First-principles data

CsTmP₄O₁₂·6H₂O (space group C2/c) | r2SCAN meta-GGA | K0: 31 GPa
RaZr(AsO₄)₂ (space group C2/m) | r2SCAN meta-GGA | Ra-site Vzz: -22.8 ×10²¹ V/m² | (Vxx − Vyy)/Vzz at the Ra site: 0.09 | Zr-site Vzz: -6.12 ×10²¹ V/m² | (Vxx − Vyy)/Vzz at the Zr site: 0.25 | modulus of the zirconium nuclear quadrupole coupling e²Qq/h: 26.0 MHz | highest pure quadrupole resonance frequency of zirconium: 7.72 MHz
Fr2AgBr4 (space group I4/mmm) | r2SCAN+rVV10 | imaginary part of the interband dielectric function at 3 eV: 0.00 | imaginary part of the interband dielectric function at 5 eV: 1.3
C₁₀H₁₆O₄ (space group P-1) | r2SCAN+rVV10 | mean atoms-in-molecules (AIM) charge on C: 0.31 e | mean atoms-in-molecules (AIM) charge on H: 0.10 e | mean atoms-in-molecules (AIM) charge on O: -1.16 e
Sr2AuZn4Ge3 (space group P-4m2) | r2SCAN meta-GGA | modulus of rigidity: 31.1 GPa | E-modulus: 80.9 GPa | Poisson ratio: 0.30 | density ρ: 7.00 g cm⁻³ | bulk modulus (K): 67.6 GPa | elastic anisotropy (universal index): 0.11
Ba2AgAl (space group P21/m) | r2SCAN meta-GGA | optical dielectric constant (real part, 633 nm): -1.8 | Im(ε) at 633 nm: 15
Rb₂ClF₆ (space group I4/mmm) | r2SCAN meta-GGA | modulus of the chlorine nuclear quadrupole coupling e²Qq/h: 104 MHz | highest pure quadrupole resonance frequency of chlorine: 52.1 MHz
calcium lanthanum iridium oxide (Ca₂LaIrO₆) (space group P2₁/c) | r2SCAN meta-GGA | NN Ir–O separation: 1.94 Å | NN La–O separation: 2.30 Å | NN Ca–O separation: 2.31 Å